Computed values

Formula	Space group	Case	measured	Method	Result
CoFe₉MnPt	I4/mmm, tetragonal	100% unlike-species pairs, I4/mmm ordering	-	r2SCAN	crystallographic density Dx 9.185 g/cm^3; mean nearest-neighbour distance 2.496 Å; unit cell dimension a 5.817 Å; lattice constant c 17.34 Å
tetragonal yttrium niobate	-	P = 3 GPa	YNbO4 (fergusonite, tetragonal, I41/a) at ambient pressure: density = 5.7 g/cm³ (natural mineral); YNbO4 (scheelite, I41/a) at ambient pressure: a = 5.16, c = 10.91 Å	r2SCAN	unit cell dimension a 5.170 Å; lattice constant c 10.88 Å; crystallographic density Dx 5.617 g/cm^3; mean nearest-neighbour distance 1.947 Å; minimum first-shell distance around O 1.872 Å; distance from O to its farthest first-shell neighbor 1.872 Å